DFT results

Formula & Symmetry & Case & Functional & Quadrupole coupling eQVzz/h of ⁶⁹Ga [MHz] & Net spin on the atom (in its Voronoi cell) [electrons] \\
\hline
wurtzite gallium mononitride & P6₃mc & aluminum-on-gallium substitution paired with the gallium vacancy, charge -1, spin 1, about C1 symmetry, nucleus: Ga with 4 N at 1.92 to 1.95 Å, 1.93 Å from the atom with the most spin & DD-PBE0 on HSE06 geometries & -13.5 & -0.003 \\